Computed values

Compound & Space group & Case & Theory & Result \\
\hline
PdRuCo8 & P2/m & -3% biaxial strain in the (010) plane, other dimensions held & r2SCAN meta-GGA & calculated bandgap 0.00 eV \\
MgZnO2 & R-3m & - & DFT (PBEsol) & structural energy difference relative to the Pm form -1.70 meV/atom \\
Pb3HfTi2O9 & Cmmm & at 12 GPa & DFT (PBEsol) & calculated minimum vertical band gap 2.040 eV \\
CaCu$_2$Bi$_2$ & P$\bar{3}$m1, #164 & - & DFT (PBEsol) & density 8.112 g cm⁻³; mean nearest-neighbour (NN) spacing 2.751 Å; unit-cell parameter a 4.551 Å; unit-cell parameter c 6.678 Å; average distance from the Cu site to its 4 nearest neighbors 2.674 Å \\